r2SCAN+rVV10 predicts that TlAgPuTe3 (No. 63) has an absolute value of the spin moment μ_S at the Pu site (SOC included) of 4.39 μB.
r2SCAN gives BaHg2F8 (No. 97) an absolute value of the spin moment μ_S at the Hg site (SOC included) of 0.33 μB and an absolute value of the spin moment μ_S at the F site (SOC included) of 0.16 μB.
r2SCAN+rVV10 gives Bi2PdF8 (No. 12) an absolute value of the spin moment μ_S at the Pd site (SOC included) of 1.42 μB.
r2SCAN predicts that BaSb(PO4)2 (No. 147) has an absolute value of the spin moment μ_S at the Sb site (SOC included) of 0.19 μB.
r2SCAN predicts that BaMn2Sn2 (No. 139) has an absolute value of the spin moment μ_S at the Mn site (SOC included) of 4.14 μB.
r2SCAN predicts that Tl2Zn3RuF12 (No. 166) has an absolute value of the spin moment μ_S at the Ru site (SOC included) of 1.19 μB and a spin contribution to the total magnetic moment with SOC of 1.99 μB per formula unit.
r2SCAN+U gives KNiIrF6 (Imma) an absolute value of the spin moment μ_S at the Ni site (SOC included) of 1.73 μB.
r2SCAN gives Y2AmF8 (No. 12) an absolute value of the spin moment μ_S at the Am site (SOC included) of 6.29 μB and a spin contribution to the total magnetic moment with SOC of 6.87 μB per formula unit.
r2SCAN+U gives Rb4TlNi3F12 (No. 229) an absolute value of the spin moment μ_S at the Tl site (SOC included) of 0.19 μB and an absolute value of the spin moment μ_S at the Ni site (SOC included) of 1.69 μB.
r2SCAN predicts that Sr3Ce2NpN6 (C2/m) has an absolute value of the spin moment μ_S at the Ce site (SOC included) of 0.45 μB, an absolute value of the spin moment μ_S at the Np site (SOC included) of 1.74 μB and a spin contribution to the total magnetic moment with SOC of 2.86 μB per formula unit.
r2SCAN predicts that VMoCoPt (Pmmm) has an absolute value of the spin moment μ_S at the Co site (SOC included) of 1.25 μB.
r2SCAN+U predicts that CoMnWO6 (No. 163) has an absolute value of the spin moment μ_S at the Co site (SOC included) of 2.64 μB and an absolute value of the spin moment μ_S at the Mn site (SOC included) of 2.56 μB.
r2SCAN predicts that Pu3As2O2 (C2/m) has an absolute value of the spin moment μ_S at the As site (SOC included) of 0.19 μB and a spin contribution to the total magnetic moment with SOC of 13.56 μB per formula unit.
r2SCAN gives Ta2NiPd9 (P4/mmm) an absolute value of the spin moment μ_S at the Ni site (SOC included) of 1.18 μB.
r2SCAN predicts that URu4B4 (No. 142) has an absolute value of the spin moment μ_S at the U site (SOC included) of 1.54 μB.
r2SCAN gives TiTaZn2 (P4/mmm) an absolute value of the spin moment μ_S at the Ti site (SOC included) of 0.74 μB and a spin contribution to the total magnetic moment with SOC of 0.88 μB per formula unit.
r2SCAN+rVV10 gives Rb4AgU3S8 (No. 166) an absolute value of the spin moment μ_S at the U site (SOC included) of 2.02 μB and a spin contribution to the total magnetic moment with SOC of 6.65 μB per formula unit.
r2SCAN gives Pu3Au4Zn2 (No. 12) an absolute value of the spin moment μ_S at the Pu site (SOC included) of 4.80 μB.
r2SCAN+U predicts that Cu2PtO4 (No. 12) has an absolute value of the spin moment μ_S at the Cu site (SOC included) of 0.63 μB and an absolute value of the spin moment μ_S at the O site (SOC included) of 0.13 μB.
r2SCAN predicts that SnVSe2 (P-6m2) has an absolute value of the spin moment μ_S at the V site (SOC included) of 1.20 μB.
r2SCAN gives Li3Y2NpSe6 (No. 12) an absolute value of the spin moment μ_S at the Np site (SOC included) of 3.58 μB and a spin contribution to the total magnetic moment with SOC of 3.88 μB per formula unit.
r2SCAN+U predicts that Ra2CuWO6 (No. 139) has an absolute value of the spin moment μ_S at the Cu site (SOC included) of 0.71 μB.
r2SCAN predicts that BiSnIrO6 (No. 163) has an absolute value of the spin moment μ_S at the Ir site (SOC included) of 0.64 μB and a spin contribution to the total magnetic moment with SOC of 1.62 μB per formula unit.
r2SCAN gives MnPtCuZn (No. 216) an absolute value of the spin moment μ_S at the Mn site (SOC included) of 3.94 μB.